r²SCAN run on BaCuSn in P4/nmm, (100) surface, 11.7 Å film finished: γ_surf = 0.61 J m-2
r²SCAN run on (110) SnAu₃Ag surface in C2/c, 9.1 Å thin film (remark: doubtful: it includes the strain energy of another functional's geometry) finished: γ_surf = 0.60 J m-2
SevenNet-0 (machine-learned potential) run on (010) LaBa₃O₄ surface in C2/m, 9.4 Å thin film finished: γ_surf = 0.43 J m-2
SevenNet-0 (machine-learned potential) run on (100) AlAu₂Sr₂ surface in Fdd2, 10.8 Å thin film finished: γ_surf = 0.47 J m-2
MACE-MPA-0 (machine-learned potential) run on (0001) hexagonal YH₃O₃ surface, 8.7 Å thin film finished: γ_surf = 0.65 J m-2
EAM (force field) run on (112̄0) Ni₃Pd₂Co₂ surface in R3m, 6.4 Å thin film finished: γ_surf = 1.85 J m-2
r²SCAN run on (112̄0) ordered Cd₀.₄Zn₀.₆Se surface in R3m, 8.2 Å thin film finished: γ_surf = 0.34 J m-2
r²SCAN+SOC run on (100) Bi₂Y₂Ba₂S surface in I4/mmm, 12.9 Å thin film (remark: doubtful: it includes the strain energy of another functional's geometry) finished: γ_surf = 0.58 J m-2
optB88-vdW run on (100) Li₂O surface in P4₂/mnm, 10.7 Å thin film finished: γ_surf = 1.06 J m-2
CHGNet 0.3.0 (machine-learned potential) run on ErMnO3 in Pnma, (001) surface, 5.2 Å film finished: γ_surf = 0.77 J m-2
r²SCAN run on (001) ZnAu surface in P2₁3, 5.0 Å thin film finished: γ_surf = 0.75 J m-2
r²SCAN run on (100) TiSi surface in Cmmm, 9.0 Å thin film finished: γ_surf = 1.64 J m-2
optB88-vdW run on (101̄0) TlRbI₂ surface in R3̄m, 7.2 Å thin film (remark: doubtful: it includes the strain energy of another functional's geometry) finished: γ_surf = 0.30 J m-2
AM05 run on (100) GaRh₂YSi surface in P4/nmm, 6.1 Å thin film (remark: doubtful: it includes the strain energy of another functional's geometry) finished: γ_surf = 1.74 J m-2
GGA-PBEsol run on (101) Cu₂La₂CaO₆ surface in I4/mmm, 11.1 Å thin film finished: γ_surf = 0.97 J m-2
HSE run on (112̄0) PtMg₂Sr surface in R3m, 11.5 Å thin film (remark: doubtful: it includes the strain energy of another functional's geometry) finished: γ_surf = 0.70 J m-2
GGA-PBEsol run on InSn3 in P-6m2, (11-20) surface, 9.9 Å film finished: γ_surf = 0.49 J m-2
rev-vdW-DF2 run on (0001) Ir₃Sc₄ surface in R3̄m, 21.9 Å thin film (remark: doubtful: it includes the strain energy of another functional's geometry) finished: γ_surf = 1.25 J m-2
r²SCAN+D3(BJ)-ATM run on delafossite ScCuO2 in R-3m, (11-20) surface, 6.4 Å film finished: γ_surf = 1.30 J m-2
PET-OMat-S (machine-learned potential) run on VMoF6 in R-3, (10-10) surface, 7.4 Å film finished: γ_surf = 0.84 J m-2
DFT-LDA run on (100) Sn₂Ag₂La surface in I4/mmm, 4.5 Å thin film (remark: doubtful: it includes the strain energy of another functional's geometry) finished: γ_surf = 1.08 J m-2
HISS run on (110) half-Heusler RuVSb surface in F4̄3m, 12.7 Å thin film (remark: doubtful: it includes the strain energy of another functional's geometry) finished: γ_surf = 1.92 J m-2
GGA-PBEsol run on (100) AuCuCs₂I₆ surface in I4/mmm, 16.1 Å thin film finished: γ_surf = 0.10 J m-2
TM run on (010) BeCsBr₃ surface in Cmc2₁, 7.1 Å thin film (remark: doubtful: it includes the strain energy of another functional's geometry) finished: γ_surf = 0.11 J m-2